DFT results

| Crystal | Symmetry | Case | experimental value | Functional | Remark | Result |
|---|---|---|---|---|---|---|
| rubidium fluoride (RbF) | Fm-3m, cubic | - | longitudinal speed of sound = 3.416 km/s (rock salt, 295 K, Hill average of single-crystal constants, ultrasonic pulse), transverse speed of sound = 1.828 km/s (rock salt, 295 K, Hill average of single-crystal constants, ultrasonic pulse), Debye temperature = 228 K | LDA | - | isotropic aggregate VP 3.772 km s⁻¹; aggregate shear-wave velocity VS 1.973 km s⁻¹; Debye temperature from elastic constants 240.6 K |
| hcp iridium | P63/mmc, hexagonal | ε_biax = -2% in the (0001) plane | - | GGA-PBEsol | doubtful | average Fermi velocity 5.830 10⁵ m/s |
| Ba2TiOF6 | Cc, monoclinic | - | - | GGA-PBEsol | - | shortest Ti nearest-neighbour distance 1.744 angstrom; longest Ti–neighbour distance in the first coordination sphere 2.045 angstrom |
| LuNaH2F2 | R3m, rhombohedral | - | - | PBE+D3(BJ) | - | density ρ 5.136 g/cm3; ⟨dNN⟩ 2.184 angstrom; a-axis lattice constant 3.748 angstrom; c 18.98 angstrom; average Na-site bond length (3 nearest neighbors) 2.398 angstrom |